First-principles data

We ran HISS on Al_{Hf}-Al_{Hf} in monoclinic hafnium dioxide (space group P21/c) (total magnetic moment 0 μB for q = 0 and 1 μB for q = -1, metastable configuration at q = -1) (remark: a lower electronic state was found; one charge is never the lowest (negative U); one vibration describes it poorly; the host also self-traps holes; such barriers missed their lab check, and real ones can be far lower) and found that its classical barrier for hole capture at charge state -1 (configuration-coordinate diagram) is 0.22 eV.

When the gas-phase dissociative ionization e⁻ + TeMe(OtBu) → TeMe + OtBu⁺ (rearranged) + 2 e⁻ is calculated with CCSD(T)//ωB97X-D3(BJ) (remark: not checked against measurements), the thermodynamic energy threshold E_thr at 0 K is 8.22 eV.

We ran rev-vdW-DF2 on the reaction Sc(Me-amd)Cp2(g) + 3 [AlCl3]2(g) + 8 H2(g) → Al3Sc(s) + Al(Me-amd)Cl2(g) + 2 AlCp(g) + 16 HCl(g) (Me-amd: N,N'-dimethylacetamidinate) (remark: this method missed its lab check, putting depositions too far uphill) and found that its electronic reaction energy ΔEr is 21.84 eV, its thermodynamic driving force as ΔG of reaction at 200 °C, each gas at 1 bar is 16.59 eV, its thermodynamic driving force as ΔG of reaction at 300 °C, each gas at 1 bar is 15.53 eV and its thermodynamic driving force as ΔG of reaction at 400 °C, each gas at 1 bar is 14.49 eV.

We ran optB88-vdW//rev-vdW-DF2 on Al(CH3)2F* → Al(CH3)F* + CH3* on Al/Ru-terminated RuAl(110) (remark: this method puts whole depositions too far uphill) and found that its reaction energy with each species adsorbed separately is 0.00 eV.

When the Ag_{Zr} defect in orthorhombic lead zirconium oxide is calculated with HSE (remark: less sure for a partly filled d or f shell; the host's gap is unsure), the trap level Et − Ev (-/2-) is 0.74 eV, the trap depth Ec − Et (-/2-) is 3.19 eV, the trap level Et − Ev (2-/3-) is 0.99 eV and the trap depth Ec − Et (2-/3-) is 2.94 eV.

When the reaction Ti(CH3CH(CH3)O)2* → Ti(CH3CH(CH3)O)(CH3C(CH3)O)* + H* on Si/Ti-terminated Ti5Si3(0001) is calculated with r2SCAN+rVV10//rev-vdW-DF2 (remark: this method puts whole depositions too far uphill; run without spin, with rev-vdW-DF2's change with spin added; the program warned about an electronic state), the reaction energy with each species adsorbed separately is -1.26 eV.

We ran rev-vdW-DF2 on an ordered monolayer of the phosphonic acid C11H25O4P (R-PO(OH)2 → RPO3H* + ½ H2, R = 11-hydroxyundecyl) on clean tantalum (110) surface (2-molecule cell, 3.72 molecules/nm²) (remark: this kind of calculation missed its lab check) and found that its monolayer thickness (top atom of the uncoated surface to top atom of the molecules, excluding H) is 13.0 Å.

When the Mo_{Ga} defect in cubic gallium(III) phosphide (net magnetization 2 μB (q = +1), 1 μB (q = 0)) is calculated with HSE (remark: such values missed their lab check), the emission linewidth at 0 K for electron capture by the +1 charge state is 0.12 eV and the emission linewidth at 0 K for hole capture by the 0 charge state is 0.12 eV.

We ran rev-vdW-DF2 on the band of the symmetric C-H stretch of CH3 bonded to Si (3 modes per cell) at the reacting site after the step O-H* + SiMe3(NMe2) → O-SiMe3* + HNMe2 on hydroxyl-terminated hexagonal La2O3(0001) with a surface OH density of 10.0 nm⁻² (cell area 1.2 nm²) (remark: not checked against measurements; one of several forms of this termination; the product may have lower forms) and found that its absolute IR intensity A per cell (E-field perpendicular to the surface) is 2.5 km/mol.

We ran PBEsol ΔSCF on r2SCAN+rVV10 geometries on a C atom (bonded to H, 2 C and Ru; one of 4 alike) of intact adsorbed Ru(EtCp)2 on bare W(110) surface (surface coverage 0.88 nm⁻²) (remark: its lab check passed, but had no case like this; partly dissociated, with a bond stretched by over 18%; a charge-transfer final state, so the main line may lie higher) and found that its binding energy of the C 1s photoemission line (zero at the Fermi level, calibrated using one measured line) is 284.68 eV.

We ran r2SCAN ΔSCF on r2SCAN+rVV10 geometries on a Si atom (in C8H21N2Si; bonded to H and 2 N, and to O of the surface) of reacted SiH2(NHtBu)2 (split into C8H21N2Si (on Cu and O) and OH (with O from the slab, with no bond to the surface)) on pristine Cu2O (111) facet (surface coverage 0.81 nm⁻²) (remark: its lab check passed, but had no case like this; another termination may be more stable; the surface is metastable, as it has a lower form; includes a rearrangement of the slab; other products may be lower) and found that its Si 2p3/2 core ionization energy (relative to the vacuum level of the surface with no adsorbate, calibrated using one experimental peak) is 106.98 eV.

When Pt on Al's site in ScAl (space group Pm-3m) (rich limits set by the pure elements or spontaneous vacancies, ignoring other compounds) is calculated with PBEsol on r2SCAN geometries (remark: not checked against measurements), the defect formation energy of dissolved Pt, Sc-rich chemical potentials, bulk Pt reference is -2.16 eV and the defect formation energy of dissolved Pt, Al-rich chemical potentials, bulk Pt reference is -1.23 eV.

We ran RPBE-D3(0) on r2SCAN+rVV10 geometries on atomic boron (one atom) on free-standing pristine ML 1H-WSe2 (at the maximum of the minimum-energy path through the sheet) (remark: bonds of the sheet break open; the top is no saddle, but the path's highest minimum) and found that its total spin moment Ms is 1 Bohr magnetons.

When the reaction Al(PEt3)* + 3 F* → Al vacancy + AlF3(PEt3)(g) at a top Al atom (originally bonded to 6 F) on alpha-AlF3 (01-12), 6-fold coordinated site (1.92 nm² surface cell) is calculated with HSE06-D3(BJ)//r2SCAN+rVV10 (remark: not checked against measurements; a state may be metastable), the etch product desorption energy is 5.47 eV.

When Cl diffusion in the Rh bulk is calculated with RPBE (remark: the same calculation in r2SCAN missed its lab check), the relative stability of substitutional Cl (energy above the lowest-energy Cl state there) is 0.00 eV, the energy of the Cl–vacancy complex on Rh sites above the most stable Cl configuration there is 0.46 eV and the ΔE_int for Cl (interstitial or interstitialcy, relative to the most stable Cl state there) is 2.36 eV.

We ran ωB97M-V/SMD//B3LYP-D4 on the fourth intermediate in the aqueous cleavage of the Si-N bond of Si(OSiH3)(NH2)2-NHSiH3 (a cluster model of silicon oxynitride) by HF2⁻ with NH4⁺ (3 further explicit waters, etchant at 1 mol/L, its parts already together, associative path; at this point: adduct) and found that its Wiberg bond order (WBO) of the silicon–nitrogen bond to the leaving group is 0.45, its intrinsic atomic orbital (IAO) charge on the Si center is 1.82 e and its q_IAO(leaving N) is -0.94 e.